Simulation summary

- clean Si(100)-p(2×2) buckled-dimer surface after addition of 0.8 HCl per nm², recoil ejection of H from the surface, primary knock-on atom H, 0.49 Å deeper than the outermost atom, 1 H–Si bond to the slab, directed along the normal toward vacuum, 1.18 nm² cell, 0 K: RPBE on r2SCAN geometries (remark: the same calculation in r2SCAN missed its lab check on differences between elements' cohesive energies) energy cost of removing a neutral hydrogen atom with all atomic positions fixed 3.32 eV
- reconstructed m-HfO2(001) (initially bare) with 2.8 per nm² of O→2 Cl substitutions, recoil ejection of HfCl from the surface, kick away from the surface along its normal, on HfCl as a whole incl. bridging ligands, 5 Hf-O, 1 Hf-Cl and 1 Cl-Hf anchoring bonds, Hf 3.62 Å below the topmost atom, 1.06 nm² cell, 0 K: DFT-r2SCAN (remark: not checked against measurements) E_removal (neutral HfCl to infinite separation, unrelaxed) 20.99 eV